Simulation summary

Crystal	System	Method	Remark	Tensile surface stress along the 5.12 Å in-plane lattice vector (compression negative) [N/m]	Tension-positive surface stress at right angles to the cell's 5.12 Å side [N/m]	Surface shear stress magnitude along the 5.12 Å cell vector [N/m]
unsupported 6-cation-layer slab model of the (11-20) surface of α-Al2O3 (corundum, R-3c)	both surfaces with 1 × (2 F in place of one O) per 36 Å² cell each, indexed to a 4.8 Å × 4.8 Å × 13.0 Å cell	r²SCAN+rVV10	not checked against measurements	-0.57	2.41	0.84